amorphous Al2O3 surface with OH at an areal density of 7.2 nm⁻², C atom (bonded to H and 2 C; one of 5 alike) of intact adsorbed SiPh(OMe)3, coverage 0.45 per nm²; HSE06 ΔSCF on r²SCAN+rVV10 geometries (remark: its lab check passed, but had no case like this; one small patch, and a learned potential made the glass; the surface is metastable, as it has a lower form); C 1s core ionization energy (relative to the vacuum level of the surface with no adsorbate, calibrated using one experimental peak): 290.27 eV
Dy2 O3 (Ia-3), Na on the Dy site (Na(Dy)), on the 8a site with 6 O neighbours at a mean 2.28 Å; r²SCAN with HSE06 band edges + a polaron self-interaction correction (remark: the host's gap may be too narrow; the carriers probably lie mostly on the host's atoms; 4f levels left out); (-/2-) CTL above the VBM: 1.47 eV; (-/2-) CTL below the CBM: 3.98 eV
Pd adatom on a free-standing 1T-ZrS2 monolayer with a nearest-neighbour S divacancy across the layer, one vacancy in the top and one in the bottom face, at its deepest site; r²SCAN+rVV10; perpendicular distance from the mid-plane of the sheet: 1.17 Å; Bader charge on the Pd atom: -0.78 e; distance of closest approach between Pd and S atoms: 2.47 Å; distance of closest approach between Pd and Zr atoms: 2.60 Å
transition state for the gas-phase silylation reaction SiBr4 + SiHCl3 → SiBr3SiCl3 + HBr, singlet path; ωB97X-D3(BJ); length of the developing hydrogen–bromine bond: 1.82 Å; Mayer bond order of the forming H-Br bond: 0.30
AlN (0001) face with adsorbed fluorine (F/top-layer Al atomic ratio = 0.75), C atom (bonded to 3 H and C) of intact adsorbed acetic acid, coverage 1.00 per nm²; r²SCAN ΔSCF on r²SCAN+rVV10 geometries (remark: not checked against measurements; the slab has an unscreened polarization field; a bond of the surface opens); C 1s core-level shift with respect to C bound to 3 H and another C in gaseous AcOH: 0.56 eV; initial-state contribution to the C 1s core-level shift relative to C bonded to 3 H and C in gas-phase AcOH: 1.60 eV; core-hole screening contribution to the C 1s binding energy shift with respect to C bound to 3 H and another C in gaseous AcOH: -1.04 eV
amorphous In-Ga-Zn oxide (In:Ga:Zn = 1:3:6), O atom (neighbours Ga at 1.80 Å (which has 4 O), Zn at 1.91 Å (4 O), Zn at 1.92 Å (5 O); 3.78 Å from the defect) at an O vacancy (charge 0; the missing O was bonded to 2 Ga and 1 Zn; nearest metals Ga at 1.0 Å, Ga at 2.0 Å, Zn at 2.4 Å, Zn at 3.1 Å and Zn at 3.6 Å), 1 eV broadening, energy scale calibrated to ZnO's measured peak; r²SCAN with a full core hole (remark: not checked against measurements; a learned potential made the glass); O K-edge absorption intensity at the top of peak 1 of 2 (as a cross section): 1.20 Mb; σ_peak (O K-edge, 2nd of 2 peaks): 0.34 Mb
substitutional Y on the Cu site in amorphous Cu50Ta50, mean over sites; PBEsol on r²SCAN geometries (remark: the same calculation in r2SCAN missed its lab check; a learned potential made the glass; only 1 site gave a value; sites were chosen for an easy hop of the host's atom); ΔEa vs Cu self-diffusion, vacancy hop (barrier difference − binding): -0.55 eV
the transition state of the gas-phase protolysis MoHCp(CO)3 + CH3OH → MoH(CH3O)(CO)3 + CpH, singlet path; ωB97X-V; length of the developing hydrogen–carbon bond: 1.30 Å; Mayer bond order of the forming H-C bond: 0.58
SiMe3(NMe2) adsorbed on GaN(10-10), with one OH on each top Ga and one H on each top N, coverage 1.01 per nm², intact; r²SCAN+rVV10; total Bader charge summed over the adsorbate atoms, net of nuclear charge: 0.05 e; ΔE_vac on adsorption: -0.46 eV
N2H4* dissociation to NH2NH* and H* on the PhEt-covered Mo(321) surface (1.2 PhEt/nm²), 1.67 nm² cell, PhEt: ethylbenzene; harmonic transition-state theory on r²SCAN+rVV10//rev-vdW-DF2 (remark: the same calculation in rev-vdW-DF2 missed its lab check on clean surfaces' barriers; any barrier to entering the layer is left out); log10(reaction probability per collision from the gas) at 300 °C, site blocking by the layer ignored: 0.0
4H-SiC (P63mc), Pd on Si's site, 4H polytype, charge -2, spin 1, on the hexagonal site of Si, about C3v symmetry, nucleus: Si with 4 C at 1.80 to 1.90 Å, 3.08 Å from the atom with the most spin, mean of 3 alike; PBEsol on HSE06 geometries (remark: the ground state is unsure); spin-up minus spin-down electron count in the atom's Voronoi cell: 0.011 electrons
initially bare Si(100), with buckled dimers (p(2×2)), after adsorbing 3.4 N per nm², reaction N(g) → N(surface), 1.18 nm² cell; r²SCAN+rVV10 (remark: this method missed its lab check on metals; a rebuilt layer, which a real surface needn't reach); mean energy change of the reaction on going from zero to this coverage: -6.24 eV
amorphous In-Zn-O with In:Zn = 5:1, O atom (bonded to 3 In; 3.34 Å from the defect) at interstitial H (charge +1; as a hydroxyl; nearest metals In at 2.6 Å, In at 2.7 Å, In at 2.8 Å, In at 2.9 Å and In at 3.0 Å); LAK on r²SCAN geometries (remark: such values missed their lab check; a learned potential made the glass); nuclear quadrupole coupling constant C_Q of ¹⁷O: 5.30 MHz
aqueous Si-N acid hydrolysis of Si(NH2)2(OH)-NH2 (SiN cluster model) with H3O⁺, 3 further explicit waters, etchant at 1 mol/L, associative path; ωB97M-V/SMD//B3LYP-D4 (remark: this method missed its lab check); electronic energy ΔE of transition state 4 (Si–N bond rupture) referenced to the free reactants: -120.8 kJ/mol
bare Al(111), ordered monolayer of the thiol C12H23F3S (R-SH → RS* + ½ H2, R = 12,12,12-trifluorododecyl), 4.15 molecules per nm², 2 per cell; rev-vdW-DF2 (remark: not checked against measurements; a thicker slab binds a little more weakly); energy change per molecule on reaction of the gas with the uncoated surface (negative if energy is released): -2.18 eV; monolayer formation energy per unit area from the uncoated surface and the gas (negative if favourable): -9.1 eV/nm²
amorphous 1:4:1 indium-gallium-zinc oxide, O atom (bonded to 1 In, 2 Ga and 1 Zn; 2.60 Å from the defect) at an O vacancy (charge 0; the missing O was bonded to 3 Ga and 1 Zn; nearest metals Ga at 1.4 Å, Ga at 1.8 Å, Ga at 2.4 Å, Zn at 2.5 Å and Ga at 3.7 Å); HSE06 on r²SCAN geometries (remark: such values missed their lab check; a learned potential made the glass); nuclear quadrupole coupling constant C_Q of ¹⁷O: 2.55 MHz
bare β-Ga2O3(010), O atom (bonded to C, and to Ga of the surface; O-C 1.25 Å, O-surface Ga 1.98 Å) of intact adsorbed Mo(CO)6, coverage 0.73 per nm²; HSE06 ΔSCF on r²SCAN+rVV10 geometries (remark: its lab check passed, but had no case like this; the surface is metastable, as it has a lower form); O 1s core ionization energy (relative to the vacuum level of the surface with no adsorbate, calibrated using one experimental peak): 538.13 eV; XPS chemical shift of O 1s from the substrate component: 1.84 eV
gaseous ZnMe(CF3), name: methyl(trifluoromethyl)zinc; G0W0@ωB97X-D3(BJ)//ωB97X-D3(BJ); electron binding energy of occupied level 1, numbered downward from the highest with degenerate levels taken together: 10.6 eV
SiO2 on Si0.75Ge0.25(001) strained to Si, Si dangling bond (backed by two Si and one Ge, a model of the Pb1 centre) with added Cl near the interface, 1.0 Å into the Si0.75Ge0.25 from interface 1; DFT-HSE06 (remark: one site in one model; shallow levels aren't counted; a lower structure may be missing; its depth differs with its charge); charge state stable throughout the band gap of Si0.75Ge0.25: 0.00 e
amorphous Ni54Al36N10, melt-quenched, begun with parallel moments; DFT-PBEsol (remark: a learned potential made the glass); mean site moment size: 0.00 μ_B; maximum absolute atomic magnetic moment: 0.11 μ_B
reactant-side complex (gas-phase ligand exchange, SiH2I2 + Al(C2H5)3 → SiH2ICH2CH3 + Al(C2H5)2I), singlet; PBE0-D3(BJ)//ωB97X-D3(BJ) (remark: not checked against measurements); enthalpy minus the summed enthalpies of the isolated reactants, all at 298 K: -33.0 kJ/mol
N1 W2 (I4_1/amd), Mn interstitial defect (Mn(i)); DFT-r2SCAN; Bader charge on Mn: -0.04 e; magnetic moment on the Mn atom: 0 μ_B; trace of the relaxation volume tensor: 16.9 Å3; shortest manganese-nitrogen distance: 2.07 Å; shortest manganese-tungsten distance: 2.19 Å
reaction ZrF4(g) + Si2Cl6(g) → Zr(SiCl3)F3(g) + SiCl3F(g); ωB97M-V on a saddle from the learned potential OrbMol-v2 (remark: not checked against measurements; DFT didn't confirm this saddle); saddle-point electronic energy on the singlet PES relative to the reactant asymptote: 144.2 kJ/mol
short-circuited Ir(111)/Hf0.5Zr0.5O2(111)/Ir(111) capacitor with the film in the ferroelectric Pca2_1 phase, 6 cation planes thick, ordered alloy, fcc Ir strained to fit the film, abrupt single-domain model, polarization counted from cubic fluorite, with 1/2 O removed for each outermost cation at its top interface, at the bottom electrode; RPBE on r²SCAN+rVV10 geometries (remark: the same calculation in r2SCAN+rVV10 missed its lab check; includes any change in the interface's bonding); ferroelectric modulation of the electron barrier height (polarisation away from minus towards the electrode): -0.18 eV